{"formula": "wurtzite BeO", "sg": "#186", "case": "vacant oxygen site (Va(O)), charge -2, atom: Be with 3 O at 1.60 to 1.71 Å and 3 Be at 2.11 to 2.23 Å, 2.1 Å from the defect", "xc": "HSE06 ΔSCF on r2SCAN geometries", "remark": "such values missed their lab check, which had only other elements", "EB(Be 1s) − EB(Be 1s, perfect crystal) [eV]": -3.24}